{"compound": "monoclinic (P21/c) HfO2 with La on 12.5% of the cation sites and compensating vacancies on 3.12% of the O sites, with the dopants filling adjacent cation planes in turn, normal to the polar phase's b axis", "system": "stress-free, Hf28La4O62 cell", "method": "GGA-PBEsol", "remark": "not checked against measurements", "shortest cell edge in the pseudocubic setting [Å]": 5.177, "intermediate edge length of the pseudocubic cell [Å]": 5.204, "longest pseudocubic lattice parameter [Å]": 5.311}
{"compound": "monoclinic (P21/c) Hf0.25Zr0.75O2 with Ga on 6.25% of the cation sites and compensating vacancies on 1.56% of the O sites", "system": "stress-free, one quasi-random Zr23Hf7Ga2O63 cell", "method": "r²SCAN", "remark": "not checked against measurements", "shortest cell edge in the pseudocubic setting [Å]": 5.145, "intermediate edge length of the pseudocubic cell [Å]": 5.179, "longest pseudocubic lattice parameter [Å]": 5.332}